First-principles data

r2SCAN gives AuSrY (P4/nmm, tetragonal) a permittivity at 633 nm (ε1) of -4.2 and a permittivity at 633 nm (ε2) of 15. r2SCAN gives Ag2CaGa3 (P6/mmm, hexagonal) a permittivity at 633 nm (ε1) of -9.9 and a permittivity at 633 nm (ε2) of 11. r2SCAN+rVV10 gives Ac2BrIr (R-3m, rhombohedral) a permittivity at 633 nm (ε1) of 6.3 and a permittivity at 633 nm (ε2) of 4.2. r2SCAN predicts that Mg3Pt3Ga2 (P63/mcm) has a permittivity at 633 nm (ε1) of -18 and a permittivity at 633 nm (ε2) of 13. r2SCAN predicts that La3SrZn4 (P4/mmm, tetragonal) has a permittivity at 633 nm (ε1) of -4.8 and a permittivity at 633 nm (ε2) of 19. r2SCAN gives tetragonal mercury(II) oxide a permittivity at 633 nm (ε1) of 8.1 and a permittivity at 633 nm (ε2) of 6.0. r2SCAN predicts that HfZrP2 (P-3m1) has a permittivity at 633 nm (ε1) of -2.5 and a permittivity at 633 nm (ε2) of 20. r2SCAN gives Ba2CuGe3Pt4 (P-4m2, tetragonal) a permittivity at 633 nm (ε1) of -2.6 and a permittivity at 633 nm (ε2) of 12. r2SCAN gives HfN4NbY2 (P2/m, monoclinic) a permittivity at 633 nm (ε1) of -7.1 and a permittivity at 633 nm (ε2) of 5.9. r2SCAN predicts that InRh2SnSr (P4/nmm, tetragonal) has a permittivity at 633 nm (ε1) of -7.6 and a permittivity at 633 nm (ε2) of 14. r2SCAN gives AuCa2Cu3Ga4 (P-4m2, tetragonal) a permittivity at 633 nm (ε1) of -18 and a permittivity at 633 nm (ε2) of 15. r2SCAN predicts that Ca3NbPd12 (P4/mmm, tetragonal) has a permittivity at 633 nm (ε1) of -1.1 and a permittivity at 633 nm (ε2) of 24.